When CoNb3Hf3Sb2 (space group #189) is calculated with r²SCAN, the density is 10.75 g/cm³, the mean distance to the nearest neighbour is 2.725 Å, the lattice constant a is 7.506 Å, the lattice constant c is 3.535 Å and the mean distance from Nb to its 13 nearest neighbours is 3.138 Å.